We ran detailed balance with unit sticking on r2SCAN+rVV10//rev-vdW-DF2 on CH3CH2OH on Mo(110) (remark: the same calculation in rev-vdW-DF2 missed its lab check on binding energies) and found that its log10 of the desorption rate constant in s⁻¹ (200 °C) is 5.8, its log10 of the desorption rate constant in s⁻¹ (300 °C) is 7.7 and its log10 of the desorption rate constant in s⁻¹ (400 °C) is 8.9.
When a Ti adatom on Co(0001) (unreacted with the surface) is calculated with RPBE (remark: the same calculation in r2SCAN+rVV10 missed its lab check), the binding energy against the free atom (positive if bound) is 4.79 eV.
When the reaction PH3(g) → PH2* + H* (dissociative adsorption) at the two atoms of one dimer (bare Ge and bare Ge) on 2×1-reconstructed Ge(001), otherwise H-terminated (2.56 nm² cell) is calculated with transition-state theory on r2SCAN+rVV10 (remark: this method missed its lab check on barriers), the log10 of the rate of crossing the barrier in s⁻¹ (from the gas at 1 Torr, per free site, 300 °C) is 3.8, the log10 of the rate of crossing the barrier in s⁻¹ (from the gas at 1 Torr, per free site, 400 °C) is 3.6, the log10 of the rate of crossing the barrier in s⁻¹ (from the gas at 1 Torr, per free site, 500 °C) is 3.4, the log10 of the rate constant of crossing the barrier in s⁻¹ (from the adsorbed state, 300 °C) is 6.2, the log10 of the rate constant of crossing the barrier in s⁻¹ (from the adsorbed state, 400 °C) is 7.1 and the log10 of the rate constant of crossing the barrier in s⁻¹ (from the adsorbed state, 500 °C) is 7.8.
We ran scalar-relativistic Hartree-Fock on an isolated pair of neutral Tc and Au atoms (lowest electronic state found, classical scattering by the repulsive part of the potential, by centre-of-mass energy) (remark: not checked against measurements) and found that its momentum-transfer cross section (at 100 eV) is 5.32 Å², its momentum-transfer cross section (at 300 eV) is 3.44 Å², its momentum-transfer cross section (at 1000 eV) is 2.03 Å² and its momentum-transfer cross section (at 3000 eV) is 1.15 Å².
When an adsorbed Cu cluster of 2 atoms on alpha-cristobalite SiO2 (101) having 4.9 NH2 sites per nm² (unreacted with the surface) is calculated with rev-vdW-DF2 (remark: the same calculation in r2SCAN+rVV10 missed its lab check; may include a change of the surface itself; the surface is metastable, as it has a lower form), the energy of the heaped or upright form less the flat-lying form is 0.11 eV.
We ran ωB97M-V/SMD//B3LYP-D4 on the aqueous cleavage of the Si-O bond of Si(OSiH3)(OH)F-OSiH3 (a cluster model of SiO2) by water (helped by H3PO4) (3 further explicit waters, etchant at 1 mol/L, associative path) (remark: this method missed its lab check) and found that its electronic energy of the third intermediate relative to the separated reactants (adduct) is -18.0 kJ/mol, its electronic energy of the fourth transition state relative to the separated reactants (Si-O breaks) is -17.7 kJ/mol and its electronic energy of the product complex relative to the separated reactants is -37.0 kJ/mol.
When the reaction Si-H* + Ru(EtCp)(dmpd) → Si-Ru(EtCp)* + Hdmpd (Ru(EtCp)(dmpd) = (2,4-dimethylpentadienyl)(ethylcyclopentadienyl)ruthenium) on Si(100)-(2×1), with one H on each dimer atom (1.18 nm² cell) is calculated with HSE06-D3(BJ)//r2SCAN+rVV10 (remark: not checked against measurements), the reaction energy (from the separated reactants to the adsorbed products) is -0.78 eV, the reaction energy (from the separated reactants to the separated products) is 0.95 eV and the desorption energy of the gaseous product is 1.73 eV.
We ran rev-vdW-DF2 on Al(N(CH3)2)3Cl(ad) → Al(N(CH3)2)3(ad) + Cl(ad) on Al3Ti(110) (Al-terminated) (remark: this method missed its lab check) and found that its activation barrier from the adsorbed reactant is 0.83 eV.
When ion-pair dissociation of gaseous ZnI into Zn⁺ and I⁻ by electron impact is calculated with CCSD(T)//ωB97X-D3(BJ) (remark: not checked against measurements), the thermochemical threshold energy at 0 K is 7.46 eV.
We ran r2SCAN-D4//ωB97X-D3(BJ) on the gas-phase dissociation NFCl → NF + Cl (remark: not checked against measurements) and found that its bond dissociation energy at 0 K is 2.12 eV.
When a Si atom (in C3H9Si; bonded to 3 C, and to Si of the surface) of reacted SiMe3Cl (split into C3H9Si (on Si) and Cl (on Si)) on clean NiSi(010) (Pnma setting, b the shortest axis) (coverage 0.89 per nm²) is calculated with r2SCAN ΔSCF on r2SCAN+rVV10 geometries (remark: not checked against measurements; the thin slab distorts; the surface is metastable, as it has a lower form; other products may be lower), the core-level Si 2p3/2 binding-energy shift (relative to Si bonded to 3 C and Cl in gaseous SiMe3Cl, after adding the adsorbate-free surface's work function) is -2.77 eV, the initial-state part of the Si 2p3/2 shift (relative to Si bonded to 3 C and Cl in gaseous SiMe3Cl, after adding the adsorbate-free surface's work function) is -0.35 eV and the final-state (screening) part of the Si 2p3/2 shift (relative to Si bonded to 3 C and Cl in gaseous SiMe3Cl, after adding the adsorbate-free surface's work function) is -2.42 eV.
When a free-standing 0.68 nm thick (110) film of tungsten disilicide (WSi2) [I4/mmm] (3 atomic layers, with 5.6 N atoms/nm² adsorbed in an ordered layer on the top face, 300 K, current along [1-10]) is calculated with PBEsol + non-self-consistent spin-orbit coupling on rescaled r2SCAN geometries (remark: not checked against measurements), the ballistic conductance per width (Fermi level shifted by -0.2 eV) is 4.75 G₀/nm, the ballistic conductance per width (Fermi level shifted by -0.1 eV) is 4.80 G₀/nm, the ballistic conductance per width (Fermi level shifted by +0.1 eV) is 5.35 G₀/nm and the ballistic conductance per width (Fermi level shifted by +0.2 eV) is 4.71 G₀/nm.